Computed values

Q: What does r2SCAN+U give for Ca2NiVO6 (#11)?
A: The elastic constant (C11) is 270 GPa, the elastic constant (C12) is 126 GPa, the elastic constant (C13) is 112 GPa, the elastic constant (C22) is 294 GPa, the elastic constant (C23) is 120 GPa and the elastic constant (C33) is 244 GPa.

Q: What does DFT-r2SCAN give for Sr2Zn5Ge (#63)?
A: The plasma frequency is 3.14 eV, the rms Fermi velocity is 3.76 ×10⁵ m/s, the resistivity times mean free path is 20.9 ×10⁻¹⁶ Ω m², the lowest plasma frequency is 2.75 eV, the highest plasma frequency is 3.57 eV and the resistivity times mean free path along best axis is 17.2 ×10⁻¹⁶ Ω m².

Task: estimate the r2SCAN+rVV10 result for C8H10N4O2 (#2).
Answer: mean Bader basin volume (C) 9.7 Å³, mean Bader basin volume (H) 5.7 Å³, mean Bader basin volume (O) 16.3 Å³ and mean Bader basin volume (N) 10.8 Å³

Q: What does r2SCAN+rVV10 give for Pd3RhSe8 (#166)?
A: The volume is 21.5 Å³ per atom.